r2SCAN with HSE06 band edges predicts that a N antisite on the Si site (NSi) in chalcopyrite BeSiN2 has a (0/+) charge transition level above the VBM of 2.91 eV, a donor ionization energy (0/+) of 1.96 eV, an acceptor ionization energy (-/0) of 3.77 eV and a (-/0) charge transition level below the CBM of 1.09 eV.